Calculated properties

Crystal	Space group	Theory	Result
Na2SrCeCl8	P2/m	r²SCAN with spin–orbit coupling	spin splitting ΔE_VB 0.00 meV; k-linear spin-splitting coefficient of the valence band 0.00 eV Å; conduction-electron spin splitting 0.00 meV; conduction-band spin-splitting coefficient α 0.00 eV Å
Ag2GeO2F2	C2/m	r²SCAN with spin–orbit coupling	spin splitting ΔE_VB 0.00 meV; k-linear spin-splitting coefficient of the valence band 0.00 eV Å; conduction-electron spin splitting 0.00 meV; conduction-band spin-splitting coefficient α 0.00 eV Å
ScAcTl₂Te₄	P2/m	r²SCAN with spin–orbit coupling	spin splitting ΔE_VB 0.00 meV; k-linear spin-splitting coefficient of the valence band 0.00 eV Å; conduction-electron spin splitting 0.00 meV; conduction-band spin-splitting coefficient α 0.00 eV Å
K5AgO2Te	P4/mmm	r²SCAN with spin–orbit coupling	spin splitting ΔE_VB 0.00 meV; k-linear spin-splitting coefficient of the valence band 0.00 eV Å; conduction-electron spin splitting 0.00 meV; conduction-band spin-splitting coefficient α 0.00 eV Å
Na2GaRhO4	P2/m	r²SCAN with spin–orbit coupling	spin splitting ΔE_VB 0.00 meV; k-linear spin-splitting coefficient of the valence band 0.00 eV Å; conduction-electron spin splitting 0.00 meV; conduction-band spin-splitting coefficient α 0.00 eV Å
C₁₂H₁₀CuIN₄	P-1	r²SCAN with spin–orbit coupling	spin splitting ΔE_VB 0.00 meV; k-linear spin-splitting coefficient of the valence band 0.00 eV Å; conduction-electron spin splitting 0.00 meV; conduction-band spin-splitting coefficient α 0.00 eV Å
Hf₃N₄	R-3m	r²SCAN with spin–orbit coupling	spin splitting ΔE_VB 0.00 meV; k-linear spin-splitting coefficient of the valence band 0.00 eV Å; conduction-electron spin splitting 0.00 meV; conduction-band spin-splitting coefficient α 0.00 eV Å
Na₂Rb₃Cl₃F₂	I4/mmm	r²SCAN with spin–orbit coupling	spin splitting ΔE_VB 0.00 meV; k-linear spin-splitting coefficient of the valence band 0.00 eV Å; conduction-electron spin splitting 0.00 meV; conduction-band spin-splitting coefficient α 0.00 eV Å
SnCa₂GeSe₄	P2/m	r²SCAN with spin–orbit coupling	spin splitting ΔE_VB 0.00 meV; k-linear spin-splitting coefficient of the valence band 0.00 eV Å; conduction-electron spin splitting 0.00 meV; conduction-band spin-splitting coefficient α 0.00 eV Å
PaCeAsN₂	I4mm	r²SCAN with spin–orbit coupling	spin splitting ΔE_VB 0.00 meV; k-linear spin-splitting coefficient of the valence band 0.20 eV Å; conduction-electron spin splitting 90 meV
GaK₂RbI₄	P2/m	r²SCAN with spin–orbit coupling	spin splitting ΔE_VB 0.00 meV; k-linear spin-splitting coefficient of the valence band 0.00 eV Å; conduction-electron spin splitting 0.00 meV; conduction-band spin-splitting coefficient α 0.00 eV Å
Y3Ag3HfSe8	R-3m	r²SCAN with spin–orbit coupling	spin splitting ΔE_VB 0.00 meV; k-linear spin-splitting coefficient of the valence band 0.00 eV Å; conduction-electron spin splitting 0.00 meV; conduction-band spin-splitting coefficient α 0.00 eV Å
CsAsH₂	Pmmn	r²SCAN with spin–orbit coupling	spin splitting ΔE_VB 0.00 meV; k-linear spin-splitting coefficient of the valence band 0.00 eV Å; conduction-electron spin splitting 0.00 meV; conduction-band spin-splitting coefficient α 0.00 eV Å
C38H34Br2P2Pd	P-1	r²SCAN with spin–orbit coupling	spin splitting ΔE_VB 0.00 meV; k-linear spin-splitting coefficient of the valence band 0.00 eV Å; conduction-electron spin splitting 0.00 meV; conduction-band spin-splitting coefficient α 0.00 eV Å
Cs₃BiP₂O₈	P-3m1	r²SCAN with spin–orbit coupling	spin splitting ΔE_VB 0.00 meV; k-linear spin-splitting coefficient of the valence band 0.00 eV Å; conduction-electron spin splitting 0.00 meV; conduction-band spin-splitting coefficient α 0.00 eV Å
SnZn₃Na₂P₄	Cm	r²SCAN with spin–orbit coupling	spin splitting ΔE_VB 0.00 meV; conduction-electron spin splitting 0.00 meV; conduction-band spin-splitting coefficient α 0.10 eV Å
Li4GeS4	Pnma	r²SCAN with spin–orbit coupling	spin splitting ΔE_VB 0.00 meV; k-linear spin-splitting coefficient of the valence band 0.00 eV Å; conduction-electron spin splitting 0.00 meV; conduction-band spin-splitting coefficient α 0.00 eV Å
Rb2AcNpO6	Fm-3m	r²SCAN with spin–orbit coupling	spin splitting ΔE_VB 0.00 meV; k-linear spin-splitting coefficient of the valence band 0.00 eV Å; conduction-electron spin splitting 0.00 meV; conduction-band spin-splitting coefficient α 0.00 eV Å
C7H7KO6S	P-1	r²SCAN with spin–orbit coupling	spin splitting ΔE_VB 0.00 meV; k-linear spin-splitting coefficient of the valence band 0.00 eV Å; conduction-electron spin splitting 0.00 meV; conduction-band spin-splitting coefficient α 0.00 eV Å
Zn₂Ag₂TeO₆	C2/m	r²SCAN with spin–orbit coupling	spin splitting ΔE_VB 0.00 meV; k-linear spin-splitting coefficient of the valence band 0.00 eV Å; conduction-electron spin splitting 0.00 meV; conduction-band spin-splitting coefficient α 0.00 eV Å
K5NpO4(O2)2	I-4	r²SCAN with spin–orbit coupling	spin splitting ΔE_VB 5 meV; conduction-electron spin splitting 21 meV
α-N	Pa-3	r²SCAN with spin–orbit coupling	spin splitting ΔE_VB 0.00 meV; k-linear spin-splitting coefficient of the valence band 0.00 eV Å; spin-orbit split-off energy of the conduction band 0.008 eV; conduction-electron spin splitting 0.00 meV; conduction-band spin-splitting coefficient α 0.00 eV Å
CdZn(SCN)4	I-4	r²SCAN with spin–orbit coupling	spin splitting ΔE_VB 0.00 meV; conduction-electron spin splitting 0.00 meV
CaSn2O3	Pnma	r²SCAN with spin–orbit coupling	spin splitting ΔE_VB 0.00 meV; k-linear spin-splitting coefficient of the valence band 0.00 eV Å; conduction-electron spin splitting 0.00 meV; conduction-band spin-splitting coefficient α 0.00 eV Å